Formula	Space group	Method	Remark	Largest atomic moment [μB]	Magnetisation [T]	Size of the spin polarisation at Fermi level [%]
Cr$_{5}$B$_{2}$P	I4/mcm	r2SCAN meta-GGA	the magnetic order is undecided	1.29	0.59	13